magnesium oxide (MgO) [Fm-3m], osmium at the magnesium position (Os_Mg), charge +2, spin 1, about D4h symmetry, nucleus: Mg with 6 O at 2.04 to 2.17 Å, 3.04 Å from the atom with the most spin, mean of 8 alike by r²SCAN on HSE06 geometries → quadrupole coupling eQVzz/h of ²⁵Mg -2.56 MHz, net spin on the atom (in its Voronoi cell) 0.003 electrons
wurtzite GaN [P63mc], As on N's site next to Mg on Ga's site, charge 0, spin 1/2, about C3v symmetry, nucleus: Mg with 4 N at 1.99 to 2.46 Å and 1 As at 2.52 Å, part of the defect, 2.52 Å from the atom with the most spin by HSE06 → quadrupole coupling eQVzz/h of ²⁵Mg 21.8 MHz, field-gradient asymmetry η 0.00, net spin on the atom (in its Voronoi cell) 0.057 electrons, net s spin on the atom (in its PAW sphere) -0.002 electrons, net p spin on the atom (in its PAW sphere) 0.006 electrons, net d spin on the atom (in its PAW sphere) 0.007 electrons
α-quartz silica [P3_221], lithium interstitial neighboring magnesium at the silicon position (Li_i–Mg_Si), charge +1, spin 1, about C2 symmetry, nucleus: Mg with 4 O at 1.87 to 1.96 Å and 1 Li at 2.58 Å, part of the defect, 1.96 Å from the atom with the most spin by PBEsol on HSE06 geometries (remark: the ground state is unsure) → quadrupole coupling eQVzz/h of ²⁵Mg 4.86 MHz, net spin on the atom (in its Voronoi cell) -0.005 electrons
4H-silicon carbide, magnesium at the silicon position neighboring boron at the silicon position (Mg_Si–B_Si), 4H polytype, charge -1, spin 1, on the quasi-cubic site of Si and the quasi-cubic site of Si, about C1 symmetry, nucleus: Mg with 4 C at 2.08 to 2.16 Å, part of the defect, 2.16 Å from the atom with the most spin by HSE06 (remark: the ground state is unsure) → quadrupole coupling eQVzz/h of ²⁵Mg -13.4 MHz, field-gradient asymmetry η 0.44, net spin on the atom (in its Voronoi cell) 0.114 electrons, net s spin on the atom (in its PAW sphere) -0.002 electrons, net p spin on the atom (in its PAW sphere) 0.035 electrons, net d spin on the atom (in its PAW sphere) 0.013 electrons
m-hafnium oxide, magnesium at the hafnium position neighboring carbon at the oxygen position (Mg_Hf–C_O), charge -1, spin 1/2, on the O site with 3 Hf at a mean 2.08 Å, about C1 symmetry, nucleus: Mg with 6 O at 2.10 to 2.30 Å and 1 C at 2.34 Å, part of the defect, 2.34 Å from the atom with the most spin by PBEsol on HSE06 geometries (remark: this charge is never the stable one) → quadrupole coupling eQVzz/h of ²⁵Mg 3.70 MHz, net spin on the atom (in its Voronoi cell) 0.010 electrons
β-Ga2O3 [C2/m], Mg on Ga's site next to Mg on Ga's site, charge 0, spin 1, on the Ga site with 4 O at a mean 1.84 Å and the Ga site with 6 O at a mean 2.00 Å, about C1 symmetry, nucleus: Mg with 6 O at 2.01 to 2.13 Å, part of the defect, 2.08 Å from the atom with the most spin by HSE06 → quadrupole coupling eQVzz/h of ²⁵Mg -4.54 MHz, field-gradient asymmetry η 0.82, net spin on the atom (in its Voronoi cell) -0.004 electrons, net s spin on the atom (in its PAW sphere) -0.001 electrons, net p spin on the atom (in its PAW sphere) -0.001 electrons
diamond (carbon), substitutional silicon dopant neighboring a substitutional magnesium dopant (Si_C–Mg_C), charge +1, spin 1/2, about Cs symmetry, nucleus: Mg with 9 C at 1.82 to 2.12 Å and 1 Si at 2.23 Å, part of the defect, 1.85 Å from the atom with the most spin by PBEsol on HSE06 geometries (remark: probably depends on the cell's size) → quadrupole coupling eQVzz/h of ²⁵Mg -8.68 MHz, net spin on the atom (in its Voronoi cell) 0.020 electrons
monoclinic zirconia [P2_1/c], magnesium at the zirconium position neighboring hafnium at the zirconium position (Mg_Zr–Hf_Zr), charge -1, spin 1/2, about C1 symmetry, nucleus: Mg with 6 O at 2.02 to 2.24 Å, part of the defect, 2.18 Å from the atom with the most spin by HSE06 (remark: this charge is never the stable one) → quadrupole coupling eQVzz/h of ²⁵Mg 5.00 MHz, field-gradient asymmetry η 0.14, net spin on the atom (in its Voronoi cell) -0.004 electrons, net s spin on the atom (in its PAW sphere) -0.001 electrons, net p spin on the atom (in its PAW sphere) -0.001 electrons
diamond-cubic germanium, substitutional magnesium dopant (Mg_Ge), at the measured lattice, charge -1, spin 1/2, about Cs symmetry, nucleus: Mg with 4 Ge at 2.51 to 2.57 Å, part of the defect, 2.57 Å from the atom with the most spin by DD-PBE0 on HSE06 geometries (remark: not fully relaxed; probably depends on the cell's size; sensitive to the k-mesh) → quadrupole coupling eQVzz/h of ²⁵Mg 3.92 MHz, net spin on the atom (in its Voronoi cell) 0.055 electrons
β-Si3N4 [P63/m], Hf on Si's site next to Mg on Si's site, charge -1, spin 1/2, about Cs symmetry, nucleus: Mg with 4 N at 1.90 to 2.01 Å, part of the defect, 2.01 Å from the atom with the most spin by r²SCAN on HSE06 geometries (remark: the sign means little, as η is near 1) → quadrupole coupling eQVzz/h of ²⁵Mg 13.4 MHz
wurtzite aluminum nitride, magnesium at the aluminum position neighboring carbon at the nitrogen position (Mg_Al–C_N), charge 0, spin 1, about Cs symmetry, nucleus: Mg with 3 N at 1.99 Å and 1 C at 2.24 Å, part of the defect, 2.24 Å from the atom with the most spin by HSE06 (remark: the ground state is unsure) → quadrupole coupling eQVzz/h of ²⁵Mg 20.3 MHz, field-gradient asymmetry η 0.03, net spin on the atom (in its Voronoi cell) 0.061 electrons, net p spin on the atom (in its PAW sphere) 0.012 electrons, net d spin on the atom (in its PAW sphere) 0.007 electrons